First-principles data

[r²SCAN] VMoPt2 [Cmmm]: mean spins with what they induce (V) = 0.71 μB